We ran r2SCAN on the bcc Mo Σ11 (332)[11̄0] symmetric tilt grain boundary containing Ti (Γ = 1/0.93 atoms/nm²) (remark: not checked against measurements) and found that its free-surface segregation energy from a substitutional site in bulk Mo (negative if bound) (solute at its most stable site on either fracture surface) is -0.15 eV.